First-principles data

| formula | symmetry | case | method | remark | result |
|---|---|---|---|---|---|
| gamma-YDS | P2₁/c, no. 14 | substitutional S impurity at the O site (site 3 of 4), 3.57% S doping | vdW-DF3-opt2 | - | calculated widest gap near the Fermi level 4.488 eV; calculated gap between filled and empty levels 4.488 eV |
| TiFe₂In | P4/mmm, no. 123 | - | r²SCAN+SOC | doubtful | magnetic moment 0.82 μB per atom |